{"compound": "orthorhombic TiSi2 (titanium disilicide)", "space_group": "Fddd", "system": "isolated 1.07 nm thick (001) slab, lattice parameters ordered a < b < c, thickness 5 atomic layers, top face covered with an ordered layer of adsorbed chlorine at 5.1 atoms/nm², [100] transport at 300 K", "method": "RPBE on rescaled r2SCAN geometries", "remark": "not checked against measurements", "width-normalised Sharvin conductance G_Sh/W [G₀/nm]": 5.39, "ballistic conductance per unit cross-sectional area [×10¹⁵ S/m²]": 0.388, "Sharvin conductance per unit area relative to the bulk value": 0.586, "relative conductivity σ/σ_bulk (constant-τ approximation, same τ for both)": 0.389}